Calculated properties

crystal, symmetry, case, method, remark, result
Ir(111) with one fcc-bound O atom per four top-layer Ir atoms (2×2 periodicity), -, "surface Ir atom (bonded to O and 9 Ir, and to Ge of the adsorbate; 1.2 Å below the adsorbate-free surface's top heavy atom; one of 3 alike) beside reacted GeCl4 (split into ClGe (on Ir) and 3 × Cl (on Ir)), adsorption density 0.98 nm⁻²", r2SCAN+rVV10, other products may be lower, length of the Ir–O bond 2.06 Å; min. Ir-Ir bond distance 2.70 Å; upper end of the Ir–Ir bond-length range 2.79 Å; Ir(surface)-Ge(adsorbate) bond distance 2.43 Å
the gas-phase dissociative electron attachment e⁻ + ReO(NMe2) → Re(NMe2) + O⁻, -, -, PBE0-D3(BJ)//ωB97X-D3(BJ), not checked against measurements, thermodynamic threshold (T = 0 K) 5.52 eV
electron-induced heterolysis CH2FCN → CH2F⁺ + CN⁻ in the gas phase, -, parent molecule: fluoroacetonitrile, ωB97M-V//ωB97X-D3(BJ), not checked against measurements, thermodynamic threshold (T = 0 K) 9.98 eV
"amorphous Si2N2O (1.7 NH2/nm², 3.4 OH/nm², 3.4 NH/nm²)", -, "(tert-butyl)phosphine adsorbed, A = 1.18 nm² per cell", transition-state theory on HSE06-D3(BJ)//r2SCAN+rVV10, not checked against measurements; one patch of a glass that a learned potential made; the slab has a lower form, Arrhenius activation energy for molecular desorption (250 °C) 0.52 eV; log10 of the molecular desorption rate constant in s⁻¹ at 150 °C 9.9; log10 of the molecular desorption rate constant in s⁻¹ at 250 °C 11.1; log10 of the molecular desorption rate constant in s⁻¹ at 350 °C 11.9; log10 of the molecular desorption rate constant in s⁻¹ at 450 °C 12.4
H-covered Si(001)-2×1, -, "reaction AsH3(g) + H* → AsH2* + H2(g) (exchange with a surface group; the two bonds swap partners) at a surface Si atom, 2.36 nm² cell", rev-vdW-DF2//r2SCAN+rVV10, not checked against measurements, "energy barrier measured from the adsorbed state 1.90 eV; ΔE_TS with reactants at infinite separation as reference 1.70 eV; activation energy of the reverse reaction starting from the adsorbed products 2.17 eV; energetic span δE, max(E_j − E_i) with state j after state i, desorption included 1.90 eV"
amorphous InGaZnO4 with 6.9 OH/nm², -, "band of the O-H stretch of OH bonded to Ga and In (2 modes per cell), in-plane cell area of 1.2 nm²", rev-vdW-DF2, "not checked against measurements; one small patch, and a learned potential made the glass", IR band intensity per simulation cell (electric field along the surface normal) 35 km/mol
monoclinic Ga2O3, -, "Cr(Ga), 6-coordinate Ga site, mean Ga–O bond length 2.00 Å, spin-only moments 1 μB (charge +2) and 2 μB (charge +1), charge +2 in a higher-lying local minimum", HISS, may be a broken-symmetry spin state; this method missed its lab check, ε(2+/+) − E_v 0.52 eV; E_c − ε(2+/+) 4.87 eV
B4C, #8, "Ni(i), under the most favourable growth conditions for the dopant, Δμ_Ni = -0.37 eV relative to the elemental phase", r2SCAN with HSE06 band edges, a lower state may be missing; the defect may not keep this charge in a larger cell; not checked against measurements, formation energy at the VBM for charge state -3 14.65 eV
clean (110) surface of molybdenum, -, "surface Mo atom (bonded to 10 Mo, and to 3 C of the adsorbate; 0.1 Å above the adsorbate-free surface's top heavy atom) beside intact adsorbed pyridine, adsorption density 0.89 nm⁻²", PBEsol ΔSCF on r2SCAN+rVV10 geometries, "its lab check passed, but had no case like this", Mo 3d5/2 XPS peak position on a Fermi-referenced binding-energy scale calibrated with one measured line 227.76 eV; Mo 3d5/2 CLS relative to the substrate component -0.13 eV
gas-phase reaction Si(OCH3)3(CH2CH2CH3) + cyclo[NHSiH2NHSiH2] → Si(OCH3)2(CH2CH2CH3)(cyclo[NSiH2NHSiH2]) + CH3OH, -, second reactant: a molecular model of a silazane ring of two Si; surface modeled: silicon nitride, transition-state theory with Eckart tunneling on r2SCAN-D4//ωB97X-D3(BJ), not checked against measurements; a structure keeps a stray imaginary mode, log10(k_∞/cm³ molecule⁻¹ s⁻¹) at 100 °C -32.0; log10(k_∞/cm³ molecule⁻¹ s⁻¹) at 200 °C -28.8; log10(k_∞/cm³ molecule⁻¹ s⁻¹) at 300 °C -26.6; log10(k_∞/cm³ molecule⁻¹ s⁻¹) at 400 °C -25.0
amorphous indium gallium oxide with an atomic In:Ga ratio of 2:1, -, "O atom (bonded to 2 In and 2 Ga; 2.75 Å from the defect) at interstitial H (charge +1; as a hydroxyl; nearest metals Ga at 2.4 Å, In at 2.4 Å, Ga at 2.6 Å, Ga at 2.6 Å and In at 2.8 Å)", r2SCAN meta-GGA, such values missed their lab check; a learned potential made the glass; includes a lasting rearrangement of the glass, nuclear quadrupole coupling constant C_Q of ¹⁷O -2.06 MHz; asymmetry parameter of the nuclear quadrupole interaction 0.38
bare Ru(0001), -, "surface Ru atom (bonded to 9 Ru, and to O and C of the adsorbate; level with the adsorbate-free surface's top heavy atom) beside reacted RuCpEt(CO)2 (split into C8H10ORu (on Ru) and CO (on Ru)), coverage 0.99 per nm²", RPBE ΔSCF on r2SCAN+rVV10 geometries, "its lab check passed, but had no case like this; other products may be lower", Ru 3d5/2 XPS peak position on a Fermi-referenced binding-energy scale calibrated with one measured line 279.76 eV; Ru 3d5/2 CLS relative to the substrate component -0.23 eV
one F atom replacing one O atom in amorphous In-Ga-Zn oxide (In:Ga:Zn atomic ratio 2:1:3), -, -, HISS, "a learned potential made the glass; not checked against measurements; some of its traps are shallow in r2SCAN, and may ionise in a larger cell", σ of ε(+1/-1) over sites 0.38 eV
MoSi2, I4/mmm, Ni on Si's site, GGA-PBEsol, not checked against measurements; it's magnetic in only some functionals, "relative formation energy of Ni (most stable site = 0) under extreme Mo-rich conditions, at which a native defect forms at no energy cost 0.00 eV; relative formation energy of Ni (most stable site = 0) under extreme Si-rich conditions, at which a native defect forms at no energy cost 4.40 eV; defect formation energy relative to the lowest-energy Ni site, with chemical potentials halfway between their extremes 0.09 eV"
Rh Σ5 (001) twist GB (fcc) with Co, -, "replacing the least crowded rhodium atom, one solute atom for every 0.72 nm²", r2SCAN meta-GGA, this method missed its lab check, energy change on moving the solute from a substitutional site in bulk Rh to the segregation site 0.07 eV
HfZrO4, P21, "Na on Zr's site, an ordered alloy", DD-RSH-CAM, this charge state isn't settled, "d_min(Na–O), q = -3 2.19 Å; sodium displacement from the lattice site in the -3 charge state 0.07 Å"